{"formula": "ordered In0.2Ga0.8As0.8Sb0.2", "sg": "R3m", "case": "(11-20) slab, thickness t = 8.3 Å", "xc": "DFT-r2SCAN", "remark": "doubtful: it includes the strain energy of another functional's geometry", "surface energy [J/m2]": 0.6}
{"formula": "NaCl-type SnSe", "case": "(110) slab, thickness t = 10.6 Å", "xc": "DFT-PBEsol", "surface energy [J/m2]": 0.5}
{"formula": "Mn2Co", "sg": "Fmmm", "case": "(001) slab, thickness t = 12.0 Å", "xc": "DFT-PBEsol", "surface energy [J/m2]": 3.3}
{"formula": "ZrGeSi", "sg": "Fdd2", "case": "(010) slab, thickness t = 9.1 Å", "xc": "optB88-vdW", "remark": "doubtful: it includes the strain energy of another functional's geometry", "surface energy [J/m2]": 1.7}